DFT results

Calculations on Ru5Cu (#187) with DFT-HSE06 yield an electronic DOS in a window of about ±0.2 eV centered on the Fermi energy of 0.676 states/eV per atom.

Calculations on L12 TaRh3 (Pm-3m) (-1.2% uniaxial strain along [110]) with mTASK yield an electronic DOS in a window of about ±0.2 eV centered on the Fermi energy of 0.444 states/eV per atom and a Fermi-surface average of vF of 6.086 10⁵ m/s.

With MS-B86bl, we obtain for Ba2ZrFeO6 (#225) an electronic DOS in a window of about ±0.2 eV centered on the Fermi energy of 0.431 states/eV per atom, a DOS spin polarization near EF of -100 % and a highest spin magnetic moment among all atomic sites of 1.651 μ_B.

With DFT (LDA), we obtain for CoCu4In (#216) (remark: not the ground state) an electronic DOS in a window of about ±0.2 eV centered on the Fermi energy of 0.683 states/eV per atom, a DOS spin polarization near EF of -36.68 % and a highest spin magnetic moment among all atomic sites of 0.811 μ_B.

Calculations on Si3CGe2 (#119) (uniaxial strain ∥ [110]: -3.6%, transverse dimensions constant) with DFT-r2SCAN yield an electronic DOS in a window of about ±0.2 eV centered on the Fermi energy of 0.053 states/eV per atom, an elastic strain energy of 13.20 meV atom⁻¹ and a uniaxial normal stress (compression negative) of -6.922 GPa.

Calculations on ReSTe (P-6m2) with r2SCAN+rVV10 yield an electronic DOS in a window of about ±0.2 eV centered on the Fermi energy of 0.800 states/eV per atom, a Hill shear modulus of 16.24 GPa, an E_Hill of 43.57 GPa, an elastic constant C11 of 90.45 GPa, an elastic constant C12 of 66.61 GPa and an elastic constant C13 of 22.39 GPa.

Calculations on La2CuAu (#38) (at the lattice parameters of La2PtAu) with DFT-PBEsol yield an electronic DOS in a window of about ±0.2 eV centered on the Fermi energy of 0.906 states/eV per atom, a Fermi-surface average of vF of 3.026 10⁵ m/s, a free-carrier plasma energy averaged over all directions of 3.257 eV and a directionally averaged resistivity–mean free path product of 17.59 10⁻¹⁶ Ω m².

With DFT-HSE06, we obtain for TaPt5 (#12) (biaxially strained by -1.5% in the (001) plane) an electronic DOS in a window of about ±0.2 eV centered on the Fermi energy of 0.407 states/eV per atom, an elastic strain energy of 7.742 meV atom⁻¹ and an average in-plane stress (tensile positive) of -5.565 GPa.

Calculations on PtPd3Ge2Si2 (#38) (at the lattice parameters of PtNi3Ge2Si2) with DFT-r2SCAN yield an electronic DOS in a window of about ±0.2 eV centered on the Fermi energy of 0.185 states/eV per atom.

With r2SCAN+SOC, we obtain for α-TiPt (+2% (001) biaxial strain, out-of-plane dimension fixed) an electronic DOS in a window of about ±0.2 eV centered on the Fermi energy of 0.892 states/eV per atom, a Fermi-surface average of vF of 3.344 10⁵ m/s, an elastic strain energy of 18.34 meV atom⁻¹ and an average in-plane stress (tensile positive) of 8.929 GPa.

Calculations on NbS (#187) (biaxially strained by +1% in the (10-10) plane) with r2SCAN+rVV10 yield an electronic DOS in a window of about ±0.2 eV centered on the Fermi energy of 0.608 states/eV per atom, a Fermi-surface average of vF of 5.763 10⁵ m/s, an elastic strain energy of 3.348 meV atom⁻¹ and an average in-plane stress (tensile positive) of 3.602 GPa.

Calculations on WMoRu2 (#139) with LAK yield an electronic DOS in a window of about ±0.2 eV centered on the Fermi energy of 1.009 states/eV per atom and a Fermi-surface average of vF of 5.538 10⁵ m/s.

With DFT (LDA), we obtain for zinc-blende SnGe an electronic DOS in a window of about ±0.2 eV centered on the Fermi energy of 0.042 states/eV per atom.

With N12-SX, we obtain for Ti2TaVC4 (#10) an electronic DOS in a window of about ±0.2 eV centered on the Fermi energy of 0.251 states/eV per atom.

Calculations on Ti2PtAgAl2 (#187) with DFT-HSE06 yield an electronic DOS in a window of about ±0.2 eV centered on the Fermi energy of 0.550 states/eV per atom.

Calculations on Ta2TiSi2C5 (#156) (biaxially strained by -1.5% in the (11-20) plane) with DFT-PBEsol yield an electronic DOS in a window of about ±0.2 eV centered on the Fermi energy of 0.316 states/eV per atom, an elastic strain energy of 6.566 meV atom⁻¹ and an average in-plane stress (tensile positive) of -5.696 GPa.

With DFT-PBEsol, we obtain for WAu2 (Immm) (remark: doubtful) an electronic DOS in a window of about ±0.2 eV centered on the Fermi energy of 1.140 states/eV per atom and a Fermi-surface average of vF of 3.021 10⁵ m/s.

With DFT-r2SCAN, we obtain for GaIn3As4 (P-3m1) an electronic DOS in a window of about ±0.2 eV centered on the Fermi energy of 0.357 states/eV per atom.

With r2SCAN+SOC, we obtain for RhCu2Ga (#123) (uniaxial strain ∥ [110]: +3%, transverse dimensions constant) an electronic DOS in a window of about ±0.2 eV centered on the Fermi energy of 0.228 states/eV per atom, a Fermi-surface average of vF of 6.622 10⁵ m/s, an elastic strain energy of 10.45 meV atom⁻¹ and a uniaxial normal stress (compression negative) of 8.417 GPa.

With DFT (LDA), we obtain for HfTaSi2 (P4/mmm) an electronic DOS in a window of about ±0.2 eV centered on the Fermi energy of 0.609 states/eV per atom and a Fermi-surface average of vF of 5.218 10⁵ m/s.

Calculations on LiScCuAl (#216) (at the lattice parameters of LiScAuAl) with rev-vdW-DF2 yield an electronic DOS in a window of about ±0.2 eV centered on the Fermi energy of 0.185 states/eV per atom and a Fermi-surface average of vF of 3.175 10⁵ m/s.

In experiments on unstrained FeGe (hexagonal, P6/mmm), the ordered moment is 1.7 μB (for Fe, neutron diffraction). With LAK, we obtain for hexagonal FeGe (+3% (10-10) biaxial strain, out-of-plane dimension fixed) an electronic DOS in a window of about ±0.2 eV centered on the Fermi energy of 0.460 states/eV per atom, a DOS spin polarization near EF of -12.37 % and a highest spin magnetic moment among all atomic sites of 2.722 μ_B.

With DFT-PBEsol, we obtain for Zr2TiSi6 (#21) an electronic DOS in a window of about ±0.2 eV centered on the Fermi energy of 0.448 states/eV per atom, a Hill shear modulus of 104.3 GPa, an E_Hill of 252.1 GPa, a VRH Poisson's ratio of 0.208, a longitudinal wave velocity of the polycrystalline aggregate of 7.722 km/s and a speed of sound (shear waves, polycrystal) of 4.688 km/s.

Calculations on IrWO5 (#38) with TPSS yield an electronic DOS in a window of about ±0.2 eV centered on the Fermi energy of 0.238 states/eV per atom.